Computed values

crystal & space group & case & theory & remark & result \\
\hline
gamma-TiAl & P4/mmm & - & r2SCAN + Boltzmann transport with electron-phonon scattering & this method missed its lab check & ρ$_{ph}$ along the a axis at 295 K 13.9 μΩ·cm; electrical resistivity due to phonon scattering at 295 K, current along c 25.6 μΩ·cm; phonon-limited resistivity 3/Tr(σ) at 295 K 16.4 μΩ·cm; electron mean free path λ at 295 K, from the ρλ product and the phonon-limited resistivity 5.43 nm \\
gaseous SeH(OtBu) & - & name: (tert-butoxo)hydridoselenium & binary-encounter-Bethe (BEB) theory on Hartree-Fock orbitals with an ωB97M-V threshold & not checked against measurements & σ$_{ion}$ (total, electron impact, 70 eV) 16.0 Å²; σ$_{ion}$ (total, electron impact, 100 eV) 15.6 Å²; σ$_{ion}$ (total, electron impact, 200 eV) 12.4 Å²; σ$_{ion}$ (total, electron impact, 500 eV) 7.25 Å²; σ$_{ion}$ (total, electron impact, 1000 eV) 4.39 Å² \\
*SiHF → *SiH + *F on t-MoSi$_2$(112) (tetragonal phase, Si-terminated) & - & - & RPBE//rev-vdW-DF2 & not checked against measurements; the surface itself rearranges & reaction energy for separately adsorbed reactants and products -0.38 eV \\
polar dissociation of an isolated SiCl$_2$(PH$_3$) molecule to SiCl(PH$_3$)⁺ and Cl⁻ by electron impact & - & - & ωB97M-V//ωB97X-D3(BJ) & not checked against measurements & thermochemical reaction threshold ΔE(0 K) 7.11 eV \\
the gas-phase ion-pair formation e⁻ + ZnMe(OSiMe3) → Zn(OSiMe3)⁺ (rearranged) + CH3⁻ + e⁻ & - & - & B2GP-PLYP-D3(BJ)//ωB97X-D3(BJ) & not checked against measurements & thermochemical reaction threshold ΔE(0 K) 9.29 eV \\
low-density a-InGaZnO$_4$ model with ρ = 5.24 g·cm⁻³ & - & O atom (bonded to 3 In; 3.46 Å from the defect) at interstitial H (charge -1; as a hydroxyl; nearest metals Zn at 2.5 Å, In at 2.5 Å, In at 2.6 Å, Zn at 2.6 Å and In at 3.6 Å) & LAK on r2SCAN geometries & such values missed their lab check; a learned potential made the glass; metals trap two of the electrons, and in HSE06 such forms are almost never as stable as charge +1; includes a lasting rearrangement of the glass & nuclear quadrupole coupling constant C_Q of ¹⁷O 5.23 MHz \\
otherwise clean GaAs(001)-c(4×4)α & - & reaction H2(g) + CH3* → H* + CH4(g) (exchange with a surface group; the molecule's H atom bonds to the surface group's C atom, and the rest of the molecule stays on the surface) at a surface Ga atom, a neighbouring As bears H, the dimer is the middle one of its block, 1.28 nm² cell & RPBE//r2SCAN+rVV10 & not checked against measurements & forward reaction barrier from the adsorbed state 2.03 eV; saddle-point energy relative to the separated reactants 2.02 eV; reverse barrier height with respect to the products in their adsorbed state 2.35 eV \\
Si & - & tin-vacancy complex, total magnetization (μB): 2 for q = 0, 1 for q = -1 & r2SCAN + one-dimensional multiphonon theory with HSE06 coupling & it has rearranged away from the named sites; the spin is unsure; other routes probably dominate; such values missed their lab check badly, and real capture can be far faster & electron capture cross-section σ$_n$ at 300 K via direct multiphonon emission, defect charge q = 0 before capture 2e-20 cm² \\
electron-induced loss of a singly charged bromine cation from gas-phase GaFBr leaving neutral GaF and 2 free electrons & - & - & ωB97M-V//ωB97X-D3(BJ) & not checked against measurements & thermochemical reaction threshold ΔE(0 K) 12.91 eV \\
(0001)-oriented wurtzite Al$_{0.67}$Sc$_{0.33}$N between shorted (111)-oriented aluminum electrodes & - & 8 cation planes thick, ordered alloy with zigzag chains of the rarer cation, fcc Al strained to fit the film, abrupt single-domain model, with 1/3 H added for each outermost cation at its top interface, polarized toward the top interface & LDA on r2SCAN+rVV10 geometries & not checked against measurements; an electrode reconstructed & out-of-plane internal field E$_{int}$ in the film (positive if parallel to the polarization) 0.1 MV/cm \\
wurtzite GaN & P63mc & H on N's site, neutral, H relaxed off the site, like an interstitial beside a vacancy, 1e20 defects/cm³ & r2SCAN + T-matrix and Boltzmann transport & this method missed its lab check & average phonon-defect scattering rate at 1 THz due to force-constant changes only 0.60 ns⁻¹; average phonon-defect scattering rate at 1.5 THz due to force-constant changes only 4.4 ns⁻¹; average phonon-defect scattering rate at 2 THz due to force-constant changes only 29 ns⁻¹; average phonon-defect scattering rate at 3 THz due to force-constant changes only 100 ns⁻¹; average phonon-defect scattering rate at 4 THz due to force-constant changes only 77 ns⁻¹; average phonon-defect scattering rate at 6 THz due to force-constant changes only 71 ns⁻¹ \\
isolated B⁰–Zn⁰ atom pair & - & spin-polarized (unrestricted), lowest state found & scalar-relativistic PBE0 & unlike r2SCAN's & 2M_S at R = 1.6 Å 1 \\